First-principles data

| crystal | system | method | remark | result |
|---|---|---|---|---|
| hydroxylated (101) face of α-cristobalite SiO₂ with 4.9 OH nm⁻² present as single silanols | gain peak (mostly the antisymmetric C-H stretch of CH3 bonded to N) in the infrared difference spectrum (after less before, reacting groups only, field normal to the surface, 20 cm-1 line width) of the step Zn-O-H* + Hf(NMe2)4 → Zn-O-Hf(NMe2)3* + HNMe2 (earlier: ZnMe2 binds at O-H and loses Me as CH4, then H2O replaces the grafted group's Me with OH, releasing CH4), 1.6 nm² supercell | r2SCAN+rVV10 | such values missed their lab check in r2SCAN+rVV10; the product may have lower forms | harmonic wavenumber 3014 cm-1 |
| InGaZnO₄ (amorphous, surface OH: 6.9 nm⁻²) | band of the bend of OH bonded to two Zn (mixed with the bend of OH bonded to Ga and In; the lower in wavenumber of 2 such; one mode per cell) at the reacting site before the step O-SiH2(NEt2)* + H2O → O-SiH2(OH)* + HNEt2 (earlier: SiH2(NEt2)2 binds at O-H and loses NEt2 as HNEt2), 1.2 nm² supercell | DFT-PBEsol | such values missed their lab check in r2SCAN+rVV10; one small patch, and a learned potential made the glass | harmonic wavenumber 732 cm-1 |
| NH₂/NH-terminated amorphous Si₃N₄ (4.3 NH₂/nm², 4.3 NH/nm²) | band of the rock of NH2 bonded to Si (4 modes per cell) at the reacting site after the step N-H* + SiMe3(NMe2) → N-SiMe3* + HNMe2, 1.2 nm² supercell | rev-vdW-DF2 | such values missed their lab check in r2SCAN+rVV10; one small patch, and a learned potential made the glass; the product may have lower forms | harmonic wavenumber (intensity-weighted mean) 906 cm-1 |
| Si(100)-(2×1)-H phase with all dimers doubly occupied as H–Si–Si–H | band of the skeletal bend at C bonded to two C and O (mixed with the skeletal bend at Ir bonded to four O and Si; the 4th highest in wavenumber of 4 such; 2 modes per cell) at the reacting site after the step Si-H* + Ir(acac)3 → Si-Ir(acac)2* + Hacac, 1.2 nm² supercell | DFT-PBEsol | the product may have lower forms | harmonic wavenumber (intensity-weighted mean) 423 cm-1 |
| hydroxylated monoclinic HfO2(-111), with 2.3 terminal OH and 2.3 bridging OH per nm² | band of the antisymmetric Ti-Cl stretch of Cl bonded to Hf and Ti (mixed with the antisymmetric Hf-O stretch of OH bonded to two Hf; one mode per cell) at the reacting site after the step O-H* + TiCl4 → O-TiCl3* + HCl, 1.3 nm² cell | rev-vdW-DF2 | such values missed their lab check in r2SCAN+rVV10; the product may have lower forms; less sure, as it couples to atoms that were held | harmonic wavenumber 394 cm-1 |
| ZB GaAs | C in an interstitial position (Cᵢ), charge 0, Cs but nearly C2v symmetry, local vibrational mode: the 2nd highest of 2 | PBEsol at r2SCAN's lattice | the ground state's spin is unsure | harmonic wavenumber (64-site cell, one k-point) 670 cm-1 |
| pristine Ru(0001) slab | band of the antisymmetric deformation of CH3 bonded to N (mixed with the umbrella of CH3 bonded to N; the higher in wavenumber of 2 such; 2 modes per cell) at the reacting site after the step SiMe3* → SiMe2* + Me* (earlier: SiMe3(NMe2) dissociates at its bond to NMe2), 1.0 nm² supercell | r2SCAN+rVV10 | such values missed their lab check in r2SCAN+rVV10; the product may have lower forms | harmonic wavenumber (intensity-weighted mean) 1484 cm-1; harmonic wavenumber with D in place of H 1107 cm-1 |
| hydroxylated α-Al₂O₃(11̄02) with terminal and bridging OH densities of 4.1 and 4.1 nm⁻² | band of the O-H stretch of weakly hydrogen-bonded OH bonded to Al (one mode per cell) at the reacting site after the step O-H* + HfCl4 → O-HfCl3* + HCl, 1.2 nm² supercell | rev-vdW-DF2 | such values missed their lab check in r2SCAN+rVV10; the product may have lower forms | harmonic wavenumber 3709 cm-1 |